Calculated properties

r2SCAN+rVV10 run on buckled-dimer p(2×2) phase of the clean Si₀.₅Ge₀.₅ (100) face, SiH2Cl2 adsorbed, 1.22 nm² periodic slab model (remark: a lower, reacted state exists; one random arrangement of the alloy) finished: shortest distance from the molecule's Cl to the surface's Si = 2.91 Å
LAK on r2SCAN geometries run on amorphous In-Ga oxide (In:Ga = 1:5), In atom (bonded to 5 O; 3.37 Å from the defect) at an O vacancy holding one H (charge -1; as H on metal; the missing O was bonded to 3 Ga; nearest metals Ga at 2.1 Å, Ga at 2.2 Å, Ga at 2.3 Å, Ga at 3.1 Å and Ga at 3.7 Å) (remark: such values missed their lab check, which had only other elements; a learned potential made the glass; metals trap two of the electrons, and in HSE06 such forms are almost never as stable as charge +1; includes a lasting rearrangement of the glass; the sign means little, as η is near 1) finished: quadrupole coupling C_Q of ¹¹⁵In = 205 MHz
ωB97X-D3(BJ) run on gaseous Hf(NH2)(NMe2)3, name: amidotris(dimethylamido)hafnium finished: shortest Hf-N distance (center to ligand) = 2.041 Å, longest Hf-N distance (center to ligand) = 2.071 Å, smallest N-Hf-N angle = 107 degrees, largest N-Hf-N angle = 112 degrees
ωB97M-V//ωB97X-D3(BJ) run on gaseous SiCl2(OH)2, name: dichlorodihydroxysilane finished: Si 3s share of the extra electron's orbital in the relaxed anion = 29 %, Cl 3p share of the extra electron's orbital in the relaxed anion = 27 %, Si 3p share of the extra electron's orbital in the relaxed anion = 25 %, O 2p share of the extra electron's orbital in the relaxed anion = 10 %, share of the extra electron's orbital in the relaxed anion that lies outside the free atoms' occupied shells = 7 %, root-mean-square radius of the extra electron's orbital in the relaxed anion = 2.0 Å
ωB97M-V//ωB97X-D3(BJ) run on e + MgClI → Cl + MgI+ + 2e (dissociative ionization, gas phase) (remark: not checked against measurements) finished: thermochemical threshold energy at 0 K = 12.13 eV
scalar-relativistic CCSD(T) run on an isolated pair of neutral He and Y atoms, lowest electronic state found, spin-unrestricted (remark: unlike r2SCAN's) finished: net number of unpaired spins (0.1 Å apart) = 3, net number of unpaired spins (0.125 Å apart) = 3, net number of unpaired spins (0.2 Å apart) = 3, net number of unpaired spins (0.25 Å apart) = 3, net number of unpaired spins (0.7 Å apart) = 1, net number of unpaired spins (0.8 Å apart) = 1
ωB97M-V//ωB97X-D3(BJ) run on gas-phase dissociation Htriaz⁻ → CH3CHNNNHCH(CH3)2 + CH3⁻, parent molecule: 1,3-diisopropyltriazene (remark: not checked against measurements; more diffuse functions might bind the anion more; the ion is at best metastable) finished: dissociation energy at 0 K = 2.28 eV
r²SCAN run on low-density a-InGaZnO₄ (ρ = 5.53 g/cm³), Zn atom (with a share of the trapped electrons; neighbours O at 1.92, 1.97 and 2.01 Å; nearest metal In at 2.70 Å; 4.62 Å from the defect) at interstitial H (charge -1; as a hydroxyl; nearest metals In at 2.5 Å, In at 2.7 Å, Ga at 2.9 Å, In at 3.0 Å and Ga at 3.0 Å) (remark: not checked against measurements; a learned potential made the glass; it may ionize in a larger cell; metals trap two of the electrons, and in HSE06 such forms are almost never as stable as charge +1; without the cell's charged background, about 0.2 eV higher per unit of positive charge; with the core hole its sign may differ) finished: initial-state Zn 1s binding-energy shift (relative to its element's mean in the defect-free film) = 0.30 eV, initial-state Zn 1s binding-energy shift (relative to the same atom without the defect) = 0.64 eV